First-principles data

cesium niobate (CsNbO3) in Pbcm, No. 57 | r2SCAN | formation energy per atom: -2.62 eV per atom
LiZn2Ta2F15 in R-3c, No. 167 | r2SCAN | shear modulus: 18 GPa | Young's modulus E: 39 GPa
ZnPdO2 in P42/mmc | HSE06 | formation energy per atom: -1.01 eV per atom
Sr5CaIr4O18 in Pc, No. 7 | r2SCAN | computed Eg: 0.98 eV
KAlHfSiN4 in P21/m, No. 11 | r2SCAN+rVV10 | bulk elastic modulus: 157 GPa
KY2Th6Al14Te2 in P-6m2, No. 187 | r2SCAN | magnetic moment per atom: 0.00 Bohr magnetons per atom
Sr2AuAl7 in P-4m2, No. 115 | r2SCAN | bulk elastic modulus: 63 GPa
ThAl4C4 in I4/m, No. 87 | r2SCAN, from the elastic constants | vL (polycrystal): 7.52 km s⁻¹ | shear-wave speed in the polycrystal: 4.45 km s⁻¹ | Debye temperature θD calculated from elastic constants: 630 K
ordered W0.5Mo0.5B in I41md, No. 109 | LDA | bulk elastic modulus: 360 GPa
AgAl3P2S2 in Pmc21, No. 26 | HSE06 with spin-orbit coupling where it matters, averaged at 300 K, over all directions | average effective mass of holes with the HSE06 hybrid functional: 1.01 m_e
ZrWMn in Imma, No. 74 | r2SCAN | ρ: 10.81 g cm⁻³ | energy above the convex hull of competing phases: 72 meV atom⁻¹ | atomization energy per atom: 5.71 eV per atom | DOS at EF: 0.52 per eV per atom
Bi5Mo2O11Cl5 in P-1, No. 2 | r2SCAN+D4 | magnetic moment per atom: 0.00 Bohr magnetons per atom
IrCu3 in Pmmn, No. 59 | r2SCAN | cell volume per atom: 12.4 A^3/atom
CsBa4Si5 in Pmmn | r2SCAN+rVV10 | computed Eg: 0.00 eV
CsZr3Ta6N12 in P31m, no spin | r2SCAN | formation energy per atom: -1.31 eV per atom
CsScF4 in P-62m | r2SCAN | shear modulus: 15 GPa | Young's modulus E: 38 GPa